Q: What does HSE06 give for Hf4C2SbAs (P-6m2)?
A: The density of states within about 0.2 eV of the Fermi level is 0.426 states/eV per atom.

Task: estimate the BLYP result for the (100) YAsO surface (Imm2) (slab thickness = 7.8 Å).
Answer: density of states within about 0.2 eV of the Fermi level 0.121 states/eV per atom

Task: estimate the HSEsol result for the (110) InAu2Zr3 surface (P4/mmm) (slab thickness = 8.7 Å).
Answer: density of states within about 0.2 eV of the Fermi level 0.799 states/eV per atom

Task: estimate the SOGGA result for the (110) surface of Ru3RhAl4 (P4/mmm) (4.2 Å film).
Answer: density of states within about 0.2 eV of the Fermi level 1.286 states/eV per atom

Q: What does optPBE-vdW give for the (100) surface of BaAg2Ge2 (I4/mmm) (9.1 Å film)?
A: The density of states within about 0.2 eV of the Fermi level is 0.439 states/eV per atom.

Q: What does r2SCAN+SOC give for the (001) Pd4W surface (I4/m) (slab thickness = 7.6 Å)?
A: The density of states within about 0.2 eV of the Fermi level is 0.840 states/eV per atom.

Q: What does PBEsol give for the (001) orthorhombic FeB4 surface (slab thickness = 4.5 Å)?
A: The density of states within about 0.2 eV of the Fermi level is 0.437 states/eV per atom.

Q: What does r2SCAN+SOC give for the (100) PdNb2Si2 surface (P4/mbm) (slab thickness = 19.1 Å)?
A: The density of states within about 0.2 eV of the Fermi level is 0.667 states/eV per atom.